- Nb3Ni2Si3 (Cmcm): r2SCAN magnetic moment 0.00 Bohr magnetons per atom
- SrTiO2(TeO3) (P-1): r2SCAN V/N 14.5 Å³ per atom
- FeRuO4 (Cmmm): r2SCAN magnetic moment 0.35 Bohr magnetons per atom
- La₁₂V₆Sn (R3̄, #148): r2SCAN highest magnetic moment on any atom 2.43 μB, volume magnetization μ0M 0.00 T, absolute spin polarisation at the Fermi level 0.00 %, E(lowest non-FM order) − E(FM) -194 meV per magnetic atom
- Fe₄AlGeO₈ (R3, #146): r2SCAN highest magnetic moment on any atom 3.62 μB, volume magnetization μ0M 1.38 T, E(lowest non-FM order) − E(FM) 5 meV per magnetic atom
- Co₃B₇O₁₃I (R3c, #161): r²SCAN+U magnetic moment 0.00 Bohr magnetons per atom
- Mn2VSi (Fm-3m), double counting: fixed, bands: r2scan, kelvin: 600: r²SCAN+DMFT at 600 K with a fixed double counting magnetic-ion contribution to the states at the poorer edge of the DMFT gap (0 if there is no gap or a wide band sets it) 0.00 %
- rock-salt LaAs (Fm-3m): HSE06 theoretical band gap Eg 0.00 eV
- AgInSn2SiN4 (P21/c): r²SCAN+rVV10 E_f -0.25 eV atom⁻¹
- CaTi2VN4 (P2/c): r2SCAN B0 223 GPa
- LiCu2NbS4 (I-4): HSE06 theoretical smallest direct gap 3.13 eV
- WNi₃Cu₂ (Pmc2₁, #26): r2SCAN magnetic moment 0.00 Bohr magnetons per atom